Calculated properties

| Compound | Symmetry | Theory | High-frequency dielectric constant ε∞ (r2SCAN) |
|---|---|---|---|
| ordered Mg0.2Cd0.8O | #87 | r2SCAN meta-GGA | 5.17 |
| BeZnS2 | #92 | r2SCAN meta-GGA | 5.02 |
| Al2ZnSiN4 | #121 | r2SCAN meta-GGA | 4.56 |
| Sr3C4Te | #12 | r2SCAN meta-GGA | 4.14 |